Computed values

At the r2SCAN+rVV10 level, amorphous aluminum magnesium oxide (Mg/(Al+Mg) = 0.49) (remark: a learned potential made the glass) shows an electronic dielectric constant of 2.80 and a static dielectric constant of 9.43.

According to r2SCAN+rVV10, a-SiBON (23.9 at.% Si, 15.3 at.% B, 41.4 at.% O and 19.5 at.% N) (remark: a learned potential made the glass) has an electronic dielectric constant of 2.59 and a static dielectric constant of 4.61.

At the r2SCAN+rVV10 level, amorphous zinc gallium hafnium oxide (Ga/(Zn+Ga+Hf) = 0.38, Hf/(Zn+Ga+Hf) = 0.09) (remark: a learned potential made the glass) shows an electronic dielectric constant of 3.87 and a static dielectric constant of 13.2.

At the r2SCAN+rVV10 level, amorphous titanium silicon hafnium oxide (Ti0.67Si0.21Hf0.12O2) (remark: a learned potential made the glass) shows an electronic dielectric constant of 4.50 and a static dielectric constant of 18.4.

According to r2SCAN+rVV10, amorphous tantalum titanium lead oxide (Ti/(Ta+Ti+Pb) = 0.31, Pb/(Ta+Ti+Pb) = 0.23) (remark: a learned potential made the glass) has an electronic dielectric constant of 4.61 and a static dielectric constant of 23.4.

At the r2SCAN+rVV10 level, amorphous silicon tantalum hafnium oxide (Ta/(Si+Ta+Hf) = 0.34, Hf/(Si+Ta+Hf) = 0.29) (remark: a learned potential made the glass) shows an electronic dielectric constant of 3.22 and a static dielectric constant of 9.30.

At the r2SCAN+rVV10 level, a-Sn-Zr-Ge-O (cation ratio Sn:Zr:Ge = 80:14:6) (remark: a learned potential made the glass) shows an electronic dielectric constant of 4.33 and a static dielectric constant of 16.6.

According to r2SCAN+rVV10, a-HfLaON (21.6 at.% Hf, 17 at.% La, 46.6 at.% O and 14.7 at.% N) (remark: a learned potential made the glass) has an electronic dielectric constant of 4.91 and a static dielectric constant of 24.2.

According to r2SCAN+rVV10, amorphous niobium hafnium lanthanum titanium oxide (Hf/(Nb+Hf+La+Ti) = 0.3, La/(Nb+Hf+La+Ti) = 0.2, Ti/(Nb+Hf+La+Ti) = 0.1) (remark: a learned potential made the glass) has an electronic dielectric constant of 4.53 and a static dielectric constant of 23.2.

According to r2SCAN+rVV10, a-Si:H (48 at.% H, ρ = 2.115 g/cm³) (remark: a learned potential made the glass) has an electronic dielectric constant of 10.6 and a static dielectric constant of 13.1.

According to r2SCAN+rVV10, amorphous zirconium titanium hafnium oxide (Zr0.67Ti0.21Hf0.12O2) (remark: a learned potential made the glass) has an electronic dielectric constant of 4.81 and a static dielectric constant of 24.6.

At the r2SCAN+rVV10 level, amorphous zirconium aluminum oxide (Al/(Zr+Al) = 0.34) (remark: a learned potential made the glass) shows an electronic dielectric constant of 4.22 and a static dielectric constant of 20.0.